First-principles data

With r2SCAN+rVV10, we obtain for triclinic C<sub>15</sub>H<sub>16</sub>AlN<sub>3</sub>O (P-1) a quadrupole coupling size (O) of 9.14 MHz and a highest NQR line (O) of 2.74 MHz.
With r2SCAN+rVV10, we obtain for rhombohedral K<sub>2</sub>ZnGeBr<sub>6</sub> (R3) a quadrupole coupling size (Ge) of 16.8 MHz and a highest NQR line (Ge) of 2.80 MHz.